zirconium titanium nitride (Zr5Ti3N8) (Cmm2, no. 35), neutral titanium monovacancy (VTi) (site 1 of 2), 32-atom cell, from the pure elements by r²SCAN+D3(BJ)-ATM => energy of formation 3.1 eV
intermetallic Pt2NiAg (R-3m, no. 166), (11-20)-oriented surface, 5.5 Å film by DFT-HSE06 => work function 4.6 eV
NiMoO4 (Cmcm), (110) surface, 4.7 Å film by optB88-vdW => ionisation energy 6.9 eV
intermetallic InCu3Au4Sn4 (C2/m, no. 12), (100)-oriented surface, 19.9 Å film by DFT-PBEsol => work function 4.5 eV
scandium indium sulfide (ScInS3) (Cc, no. 9), chlorine on the sulfur site (ClS) (next to 2 In and 1 Sc), 1 in 18 by GAM (remark: doubtful: it includes the strain energy of another functional's geometry) => substitution energy E_sub 0.3 eV
intermetallic PtPd3Bi8 (R-3, no. 148), (0001)-oriented surface, 11.7 Å film by optB88-vdW (remark: doubtful: it includes the strain energy of another functional's geometry) => surface energy γ 0.9 J/m^2
Mn2Pt10AsP (I4/mmm, no. 139) by DFT-HSE06 => calculated band gap 0.0 eV
Sn2SSe3 (Cm, no. 8), 2D form, 2 layers by HSE06+D3 (remark: doubtful) => ionisation energy 6.5 eV